{"formula": "zinc-blende InP", "sg": "F-43m", "case": "I on P's site, charge +2", "xc": "r2SCAN meta-GGA", "displacement of I from the lattice site [Å]": 0.00}